Calculated properties

Bi₃CuZr₅ (space group No. 193) was studied in r²SCAN, where its ħω_p,a equals 2.1 eV and its Drude plasma energy ħω_p in the c direction equals 3.9 eV.
CaPt₂Sc (space group No. 123) was studied in r²SCAN, where its ħω_p,a equals 6.3 eV and its Drude plasma energy ħω_p in the c direction equals 6.3 eV.
Within PBEsol+SOC, rock-salt SbY is found to have a plasma energy ħω_p of 2.7 eV, a square root of the mean-square Fermi velocity of 0.72 ×10⁶ m/s, a ħω_ln of 15 meV, an α²F(ω)/ω-weighted RMS phonon energy of 18 meV, an electron-phonon coupling constant λ times mean square phonon energy of 35 meV² and an energy below which phonons contribute 50% of the EPC constant λ of 20 meV.
Hf₅Sb₃Zn (space group No. 193) was studied in r²SCAN, where its ħω_p,a equals 2.6 eV and its Drude plasma energy ħω_p in the c direction equals 2.9 eV.
Within r²SCAN, Nb₆Zn₇ (space group No. 166) is found to have a plasma energy ħω_p of 2.3 eV, a square root of the mean-square Fermi velocity of 0.33 ×10⁶ m/s, a D(EF) including both spins of 0.27 per eV per atom, an electron–phonon coupling constant λ of 0.21, an electron–phonon transport coupling constant λtr of 0.21 and a phonon energy at which the cumulative transport electron-phonon coupling reaches half its total of 20 meV.
Sr3Rh8B6 (space group Fmmm) was studied in r²SCAN, where its plasma energy ħω_p equals 3.3 eV, its square root of the mean-square Fermi velocity equals 0.47 ×10⁶ m/s, its D(EF) including both spins equals 0.27 per eV per atom, its electron–phonon coupling constant λ equals 0.28, its electron–phonon transport coupling constant λtr equals 0.26 and its phonon energy at which the cumulative transport electron-phonon coupling reaches half its total equals 22 meV.
ThPtIn (space group P-62m) was studied in PBEsol+SOC, where its ħω_p,a equals 2.1 eV and its Drude plasma energy ħω_p in the c direction equals 3.5 eV.
Within PBEsol+SOC, Nb6AlTe (space group Pm-3) is found to have a plasma energy ħω_p of 2.8 eV, a square root of the mean-square Fermi velocity of 0.18 ×10⁶ m/s, a ħω_ln of 19 meV, an α²F(ω)/ω-weighted RMS phonon energy of 21 meV, an electron-phonon coupling constant λ times mean square phonon energy of 600 meV² and an energy below which phonons contribute 50% of the EPC constant λ of 19 meV.
Ir₂RhSc₄ (space group No. 166) was studied in PBEsol+SOC, where its ħω_p,a equals 3.2 eV and its Drude plasma energy ħω_p in the c direction equals 3.7 eV.
Within r²SCAN, Pt₄Si (space group No. 129) is found to have a plasma energy ħω_p of 5.5 eV, a square root of the mean-square Fermi velocity of 0.62 ×10⁶ m/s, a ħω_ln of 12 meV, an α²F(ω)/ω-weighted RMS phonon energy of 16 meV, an electron-phonon coupling constant λ times mean square phonon energy of 70 meV² and an energy below which phonons contribute 50% of the EPC constant λ of 11 meV.
Ni₂Sc₂Sn (space group No. 127) was studied in r²SCAN, where its plasma energy ħω_p equals 4.4 eV, its square root of the mean-square Fermi velocity equals 0.41 ×10⁶ m/s, its D(EF) including both spins equals 0.72 per eV per atom, its electron–phonon coupling constant λ equals 0.44, its electron–phonon transport coupling constant λtr equals 0.47 and its phonon energy at which the cumulative transport electron-phonon coupling reaches half its total equals 16 meV.
Within r²SCAN, LaRh (space group No. 63) is found to have a ħω_p,a of 2.9 eV, a plasma energy ħω_p in the b direction of 2.4 eV and a Drude plasma energy ħω_p in the c direction of 3.6 eV.